Calculated properties

Q: What does r²SCAN give for a neutral Nb-site vacancy (V(Nb)) in orthorhombic Nb-Ru-Au compound NbRuAu (Cmcm, #63) (36 atoms/cell)?
A: The average outward movement of the atoms coordinating the defect site is -0.015 Å and the largest displacement of a host atom is 0.097 Å.

Q: What does r²SCAN give for a neutral Zr-site vacancy (V(Zr)) in trigonal Zr2C (zirconium carbide) (P-3m1, #164) (27 atoms/cell)?
A: The average outward movement of the atoms coordinating the defect site is 0.148 Å and the largest displacement of a host atom is 0.149 Å.

Task: estimate the r²SCAN result for a neutral Ni-site vacancy (V(Ni)) in rhombohedral Sc-Ir-Ni compound Sc2IrNi3 (R-3m, #166) (24 atoms/cell).
Answer: average outward movement of the atoms coordinating the defect site -0.013 Å and largest displacement of a host atom 0.048 Å

Q: What does r²SCAN give for a neutral La vacancy in La2AgBi (P4/mmm) (32-atom cell)?
A: The average outward movement of the atoms coordinating the defect site is -0.051 Å and the largest displacement of a host atom is 0.300 Å.

Task: estimate the r²SCAN result for a neutral In-site vacancy (V(In)) (site 3 of 8) in monoclinic Au5In8Sb2 (gold indium antimonide) (Cm, #8) (45 atoms/cell) (remark: doubtful: the result may have an error that comes from the set-up or the analysis).
Answer: average outward movement of the atoms coordinating the defect site -0.061 Å

Task: estimate the rev-vdW-DF2 result for a neutral Ge-on-S antisite (site 2 of 4) in GeSb2S4 (R3m) (28-atom cell).
Answer: average outward movement of the atoms coordinating the defect site -0.157 Å and largest displacement of a host atom 0.257 Å

Task: estimate the r²SCAN result for a neutral Na-site vacancy (V(Na)) in trigonal ordered Na0.5Li0.5NbSe2 (P-3m1, #164) (32 atoms/cell).
Answer: average outward movement of the atoms coordinating the defect site 0.008 Å and largest displacement of a host atom 0.029 Å

Task: estimate the r²SCAN result for a neutral Mo-site vacancy (V(Mo)) in rhombohedral ordered W0.625Mo0.375 (R32, #155) (32 atoms/cell).
Answer: average outward movement of the atoms coordinating the defect site -0.030 Å and largest displacement of a host atom 0.093 Å

Q: What does r²SCAN give for a neutral Ag-site vacancy (V(Ag)) (site 2 of 5) in tetragonal Ag-Cu-In compound Ag12CuIn3 (P4/mmm, #123) (32 atoms/cell)?
A: The average outward movement of the atoms coordinating the defect site is -0.025 Å and the largest displacement of a host atom is 0.042 Å.

Q: What does r²SCAN give for a neutral La-site vacancy (V(La)) in orthorhombic BaMgLa2O5 (barium magnesium lanthanum oxide) (Immm, #71) (45 atoms/cell)?
A: The average outward movement of the atoms coordinating the defect site is 0.249 Å and the largest displacement of a host atom is 0.359 Å.

Q: What does r²SCAN give for a neutral Sc-on-Ga antisite defect (Sc(Ga)) in rhombohedral ordered Sc0.4In0.2Ga0.4N (R-3m, #166) (40 atoms/cell)?
A: The average outward movement of the atoms coordinating the defect site is 0.050 Å and the largest displacement of a host atom is 0.074 Å.

Q: What does r²SCAN give for a neutral Pt-site vacancy (V(Pt)) in hexagonal Co-Pt-Ni compound Co4PtNi (P6/mmm, #191) (36 atoms/cell) (remark: doubtful: a reported test of magnetic order or of stability may not show what is said of it)?
A: The average outward movement of the atoms coordinating the defect site is -0.087 Å and the largest displacement of a host atom is 0.481 Å.

Task: estimate the r²SCAN result for a neutral Cd-on-P antisite defect (Cd(P)) in trigonal ordered Cs0.5Rb0.5CdP (P-3m1, #164) (24 atoms/cell).
Answer: average outward movement of the atoms coordinating the defect site 0.157 Å and largest displacement of a host atom 0.157 Å

Q: What does r²SCAN give for a neutral Sc-on-Pt antisite defect (Sc(Pt)) in rhombohedral Sc-Ir-Pt-Zn compound Sc4IrPt2Zn (R-3m, #166) (32 atoms/cell)?
A: The average outward movement of the atoms coordinating the defect site is 0.112 Å and the largest displacement of a host atom is 0.181 Å.

Q: What does r²SCAN give for a neutral S-site vacancy (V(S)) in rhombohedral Y8PSe4S3 (R-3m, #166) (32 atoms/cell)?
A: The average outward movement of the atoms coordinating the defect site is 0.014 Å and the largest displacement of a host atom is 0.035 Å.

Q: What does r²SCAN give for a neutral Ni-site vacancy (V(Ni)) (site 1 of 3) in orthorhombic Pt-Ni-Al compound PtNi5Al6 (Pmmm, #47) (24 atoms/cell)?
A: The average outward movement of the atoms coordinating the defect site is -0.014 Å and the largest displacement of a host atom is 0.081 Å.

Task: estimate the r²SCAN result for a neutral Te-site vacancy (V(Te)) (site 2 of 2) in rhombohedral Y8SiBi3Te4 (R-3m, #166) (32 atoms/cell).
Answer: average outward movement of the atoms coordinating the defect site -0.068 Å and largest displacement of a host atom 0.088 Å

Task: estimate the r²SCAN result for a neutral V vacancy in V2W5Mo5 (C2/m) (36-atom cell).
Answer: average outward movement of the atoms coordinating the defect site -0.018 Å and largest displacement of a host atom 0.027 Å

Q: What does r²SCAN give for a neutral Al-site vacancy (V(Al)) (4-fold site) in monoclinic Al4Ta2C5 (aluminum tantalum carbide) (C2/m, #12) (33 atoms/cell)?
A: The average outward movement of the atoms coordinating the defect site is 0.117 Å and the largest displacement of a host atom is 0.142 Å.

Task: estimate the r²SCAN result for a neutral Hg-site vacancy (V(Hg)) (site 1 of 5) in triclinic MgHg5SeTe5 (P1, #1) (36 atoms/cell).
Answer: average outward movement of the atoms coordinating the defect site -0.323 Å and largest displacement of a host atom 0.363 Å

Task: estimate the r²SCAN result for a neutral Ta-site vacancy (V(Ta)) (site 2 of 2) in monoclinic LaAlTa2O8 (lanthanum aluminum tantalum oxide) (Cm, #8) (48 atoms/cell).
Answer: average outward movement of the atoms coordinating the defect site -0.135 Å and largest displacement of a host atom 1.561 Å

Task: estimate the r²SCAN result for a neutral B-site vacancy (V(B)) (site 3 of 4) in orthorhombic GaB4P4Sb (Imm2, #44) (50 atoms/cell).
Answer: average outward movement of the atoms coordinating the defect site 0.055 Å and largest displacement of a host atom 0.112 Å

Q: What does r²SCAN give for a neutral Sb-on-As antisite defect (Sb(As)) (site 5 of 6) in monoclinic ordered InP0.125As0.75Sb0.125 (Cm, #8) (32 atoms/cell)?
A: The average outward movement of the atoms coordinating the defect site is 0.116 Å and the largest displacement of a host atom is 0.141 Å.

Q: What does r²SCAN give for a neutral S-site vacancy (V(S)) (next to 3 Mg and 1 Zn) in rhombohedral ordered Mg0.25Cd0.5Zn0.25S (R3m, #160) (32 atoms/cell)?
A: The average outward movement of the atoms coordinating the defect site is -0.211 Å and the largest displacement of a host atom is 0.595 Å.